Calculated properties

free-standing (110)-cut membrane of rutile-structured GeO₂ (P42/mnm) comprising 6 cationic layers, p(2×1), clean surfaces, 1 Hf on Ge sites per 36 Å², dopants in the central layers by r²SCAN+rVV10 (remark: not checked against measurements) => solution energy (taking up monoclinic HfO2 and giving off rutile GeO2) 1.535 eV per Hf, vacuum-level step change abs(ΔE_vac(doped) − ΔE_vac(undoped)) 0.03 eV